First-principles data

When an S atom (bonded to 2 O, and to Si of the surface) of intact adsorbed SO2 on clean (001)-oriented C54 TiSi$_{2}$ surface (adsorbed at a surface density of 0.64 × 10¹⁴ per cm²) is calculated with RPBE ΔSCF on r2SCAN+rVV10 geometries (remark: its lab check passed, but had no case like this; the thin slab distorts; the surface is metastable, as it has a lower form; at best metastable, as a reacted form is lower), the S 2p3/2 core-level binding energy (CLBE, Fermi-level reference, aligned to one measured peak) is 165.05 eV.
When a surface S atom (bonded to Zn, and to Si of the adsorbate; accepting 2 H bonds from S; 0.1 Å below the adsorbate-free surface's top heavy atom) beside the adsorbed product of the step S-H* + SiH3(NiPr2) → S-SiH3* + HNiPr2 on zinc-blende ZnS(110), with one H2S for each top Zn, a third of them split into SH and H (coverage 0.82 per nm²) is calculated with r2SCAN ΔSCF on r2SCAN+rVV10 geometries (remark: its lab check passed, but had no case like this; the surface is metastable, as it has a lower form; the product may have lower forms), the binding energy E$_{b}$ of the sulfur 2p3/2 level with respect to the vacuum level of the surface without adsorbates (calibrated to one measured line) is 166.28 eV, the S 2p3/2 BE shift from the substrate signal is -0.08 eV, the initial-state part of BE(S 2p3/2) − BE(substrate S 2p3/2) is -0.59 eV and the ΔBE_final(S 2p3/2) vs. substrate peak is 0.51 eV.
We ran PBEsol ΔSCF on HSE06 geometries on an added S atom (bonded to 1 Si at 2.13 Å, 1 Ga at 2.31 Å and 1 In at 2.60 Å; 0.7 Å into the amorphous InGaZnO4 from the interface) at an O vacancy with added S (charge 0; 0.7 Å into the amorphous InGaZnO4 from the interface) in a stack of a-SiO$_{2}$/a-InGaZnO$_{4}$ stack (remark: atoms' shifts narrowly missed their lab check; one small model of the interface) and found that its S 2p3/2 core level to amorphous InGaZnO$_{4}$ VBM energy separation (calibrated to one measured peak) is 160.02 eV.
When an S atom (bonded to Ti of the surface) of adsorbed atomic S on bare TiN(100) (coverage 0.86 per nm²) is calculated with RPBE ΔSCF on r2SCAN+rVV10 geometries (remark: its lab check passed, but had no case like this; a bond of the surface opens), the S 2p3/2 core-level binding energy (CLBE, Fermi-level reference, aligned to one measured peak) is 159.98 eV.
We ran r2SCAN ΔSCF on r2SCAN+rVV10 geometries on an S atom (in C2H5S; bonded to C, and to 3 W of the surface) of reacted EtSH (split into C2H5S (on W) and H (on W)) on W(110)-(2×1) with 0.5 ML of O in threefold hollow sites (adsorbed at a surface density of 0.88 × 10¹⁴ per cm²) (remark: its lab check passed, but had no case like this; other products may be lower) and found that its S 2p3/2 core-level binding energy (CLBE, Fermi-level reference, aligned to one measured peak) is 162.48 eV.
When an S atom (in F3S, which has no bond to the surface; bonded to 3 F) of reacted SF6 (split into F3S (with no bond to the surface) and 3 × F (on Ga)) on bare GaAs(110) (coverage 0.74 per nm²) is calculated with PBEsol ΔSCF on r2SCAN+rVV10 geometries (remark: its lab check passed, but had no case like this; other products may be lower; less sure, as electrons probably drifted into a level that the hole pulls down; a charge-transfer final state, so the main line may lie higher; functionals disagree widely), the binding energy E$_{b}$ of the sulfur 2p3/2 level with respect to the vacuum level of the surface without adsorbates (calibrated to one measured line) is 174.06 eV.
When an S atom (bonded to H and C, and to 2 Co of the surface) of intact adsorbed PhSH on clean Co(0001) surface (adsorbed at a surface density of 1.19 × 10¹⁴ per cm²) is calculated with PBEsol ΔSCF on r2SCAN+rVV10 geometries (remark: its lab check passed, but had no case like this; at best metastable, as a reacted form is lower), the S 2p3/2 core-level binding energy (CLBE, Fermi-level reference, aligned to one measured peak) is 163.94 eV.
When an S atom (in Cl2S, which has no bond to the surface; bonded to 2 Cl) of reacted SOCl2 (split into Cl2S (with no bond to the surface) and O (on Si)) on Cl/Si(100)-(2×1) (1 ML, one Cl per dimer atom) (adsorbed at a surface density of 0.85 × 10¹⁴ per cm²) is calculated with HSE06 ΔSCF on r2SCAN+rVV10 geometries (remark: its lab check passed, but had no case like this; other products may be lower; less sure, as electrons probably drifted into a level that the hole pulls down), the binding energy E$_{b}$ of the sulfur 2p3/2 level with respect to the vacuum level of the surface without adsorbates (calibrated to one measured line) is 170.32 eV.
When an added S atom (bonded to 1 Si at 2.00 Å; 2.7 Å into the amorphous SiO2 from the interface) at a Si dangling bond (backed by three O) with added S (charge -1; 2.9 Å into the amorphous SiO2 from the interface) in a stack of SiO$_{2}$/Si(001) is calculated with HSE06 ΔSCF (remark: atoms' shifts narrowly missed their lab check; one small model of the interface), the S 2p3/2 peak position in binding energy (zero at the Si VBM, one-point experimental calibration) is 159.04 eV.
We ran PBEsol ΔSCF on r2SCAN+rVV10 geometries on an S atom (in O2S; bonded to 2 O, and to C of the surface) of reacted SO2 (turned into CH3O2S (with CH3 from the slab, on Si)) on (101) surface of α-cristobalite SiO$_{2}$ bearing 2.4 trimethylsiloxy and 2.4 OH groups per square nanometer (adsorbed at a surface density of 0.61 × 10¹⁴ per cm²) (remark: its lab check passed, but had no case like this; one of several forms of this termination; other products may be lower) and found that its binding energy E$_{b}$ of the sulfur 2p3/2 level with respect to the vacuum level of the surface without adsorbates (calibrated to one measured line) is 171.24 eV.